We ran HSE06 (partly with r²SCAN force constants) + T-matrix and Boltzmann transport on Au_Ga in indium gallium zinc oxide (ZnInGaO4) [R3m, No. 160] (ordered cell, neutral defect density 1e20 cm⁻³) (remark: the same calculation in r2SCAN missed its lab check; the real, disordered material conducts heat much less well) and found that its mean phonon relaxation rate due to defect scattering at 1.5 THz is 47 ns⁻¹.
When Co_Si in zinc-blende Ge0.5Si0.5 [F-43m, No. 216] (ordered model, charge q = 0, spin moment 1 μ_B per defect, n_def = 1×10²⁰ cm⁻³) is calculated with r²SCAN + T-matrix and Boltzmann transport (remark: this method missed its lab check; leaves out scattering by the defect's spin or reorientation; rough, as its electronic state depends on the k-points; the real, disordered material conducts heat much less well), the mean phonon relaxation rate due to defect scattering at 0.5 THz is 0.19 ns⁻¹, the mean phonon relaxation rate due to defect scattering at 1 THz is 4.7 ns⁻¹, the mean phonon relaxation rate due to defect scattering at 1.5 THz is 80 ns⁻¹, the mean phonon relaxation rate due to defect scattering at 2 THz is 220 ns⁻¹, the mean phonon relaxation rate due to defect scattering at 3 THz is 100 ns⁻¹ and the mean phonon relaxation rate due to defect scattering at 4 THz is 82 ns⁻¹.
When Ti_i in wurtzite aluminum nitride (defect charge +2, spin moment 2 μ_B, concentration 1·10²⁰ cm⁻³, neglecting scattering by free electrons and holes) is calculated with PBEsol (partly with r²SCAN force constants) + T-matrix and Boltzmann transport (remark: the same calculation in r2SCAN missed its lab check on dopants that give free carriers; the defect's scattering is probably a little low; leaves out scattering by the defect's spin or reorientation), the mean phonon relaxation rate due to defect scattering at 2 THz is 1.1 ns⁻¹, the mean phonon relaxation rate due to defect scattering at 3 THz is 11 ns⁻¹, the mean phonon relaxation rate due to defect scattering at 4 THz is 130 ns⁻¹, the mean phonon relaxation rate due to defect scattering at 6 THz is 110 ns⁻¹, the mean phonon relaxation rate due to defect scattering at 8 THz is 180 ns⁻¹ and the mean phonon relaxation rate due to defect scattering at 12 THz is 210 ns⁻¹.
We ran PBEsol (partly with r²SCAN force constants) + T-matrix and Boltzmann transport on H on N's site in β-Si3N4 [P63/m] (2c (on the threefold axis) N site, charge -2, H relaxed off the site, like an interstitial beside a vacancy, no free-carrier scattering, 1e20 defects/cm³) (remark: the same calculation in r2SCAN missed its lab check on dopants that give free carriers; the defect's scattering is probably a little low; this method makes the pure crystal's conductivity far too high; rough, as an atom is too loosely held to be harmonic) and found that its mean phonon relaxation rate due to defect scattering at 2 THz is 1.9 ns⁻¹, its mean phonon relaxation rate due to defect scattering at 3 THz is 11 ns⁻¹, its mean phonon relaxation rate due to defect scattering at 4 THz is 29 ns⁻¹, its mean phonon relaxation rate due to defect scattering at 6 THz is 130 ns⁻¹, its mean phonon relaxation rate due to defect scattering at 8 THz is 130 ns⁻¹ and its mean phonon relaxation rate due to defect scattering at 12 THz is 150 ns⁻¹.